Simulation summary

HSE06 + SOC run on high carnegieite (NaAlSiO4), n-type conduction finished: absolute Seebeck coefficient S(T = 600 K) at doping level N = 1e+18 cm⁻³ = -497 μV/K, absolute Seebeck coefficient S(T = 600 K) at doping level N = 1e+19 cm⁻³ = -302 μV/K, absolute Seebeck coefficient S(T = 600 K) at doping level N = 1e+20 cm⁻³ = -127 μV/K